Q: What does r²SCAN give for FeSi4P4 [P1, #1]?
A: The rms displacement at 298 K (P, a) is 0.064 Å, the rms displacement at 298 K (P, b) is 0.064 Å and the rms displacement at 298 K (P, c) is 0.064 Å.

Q: What does r²SCAN give for Cd4ZnO5 [I4]?
A: The rms displacement at 298 K (Cd, c) is 0.079 Å, the rms displacement at 298 K (Cd, perpendicular to c) is 0.077 Å, the rms displacement at 298 K (Zn, c) is 0.117 Å, the rms displacement at 298 K (Zn, perpendicular to c) is 0.082 Å, the rms displacement at 298 K (O, c) is 0.102 Å and the rms displacement at 298 K (O, perpendicular to c) is 0.091 Å.

Q: What does r²SCAN give for Ca2AgRuO6 [R3, #146]?
A: The rms displacement at 298 K (O, c) is 0.101 Å and the rms displacement at 298 K (O, perpendicular to c) is 0.093 Å.

Task: estimate the r²SCAN result for Bi2MgTiO6 [R3].
Answer: rms displacement at 298 K (Bi, c) 0.076 Å, rms displacement at 298 K (Bi, perpendicular to c) 0.092 Å, rms displacement at 298 K (Mg, c) 0.079 Å, rms displacement at 298 K (Mg, perpendicular to c) 0.079 Å, rms displacement at 298 K (Ti, c) 0.071 Å and rms displacement at 298 K (Ti, perpendicular to c) 0.076 Å